crystal; space group; case; functional; remark; highest phonon wavenumber at q = 0 (without LO–TO splitting) [1/cm]; observed
rhombohedral Pt₃Cu₂; R3̄m; at 16 GPa; PBEsol; without LO-TO splitting; 284; -
Ta4C2PS; P-6m2; -; SevenNet-l3i5 (machine-learned potential); without LO-TO splitting; 516; -
monoclinic ZrSe₃; P2₁/m; -1% uniaxial strain parallel to [010]; GFN1-xTB (tight binding); without LO-TO splitting; 249; unstrained ZrSe3 (ZrSe3 type, P21/m): highest zone-centre phonon = 302 cm⁻¹ (Ag mode, Se-Se pair stretch, Raman)
orthorhombic Cd₃ZnSe₄; Amm2; -; Stillinger-Weber (force field); without LO-TO splitting; 303; -
trigonal HgAlSBr; P3m1; -; PET-MAD-S 1.6+D3(BJ) (machine-learned potential); without LO-TO splitting; 522; -
WTiSe3Te; P3m1; -1.5% biaxial strain in the (0001) plane; r²SCAN+D3(BJ); without LO-TO splitting; 350; -
Ca6SnO8; Fm-3m; -; PBEsol; without LO-TO splitting; 522; -
tetragonal BiTeO; I4/mmm; -; SevenNet-0 (machine-learned potential); "doubtful: it relaxed to a cell whose proportions differ from the given one's by over 8%; without LO-TO splitting"; 342; -
rhombohedral BeCdZn₂Se₄; R3m; -; r2SCAN; without LO-TO splitting; 527; -
monoclinic CuAgGeS₂Te; Cm; (010) biaxial strain, ε = +1.5%; PET-MAD-S 1.6 (machine-learned potential); without LO-TO splitting; 349; -
orthorhombic Cd₃ZnTe₄; Amm2; +3% uniaxial strain parallel to [100]; vdW-DF-C09; without LO-TO splitting; 180; -
tetragonal In₄AsPSb₂; I4̄; +2% uniaxial strain parallel to [001]; r2SCAN; without LO-TO splitting; 297; -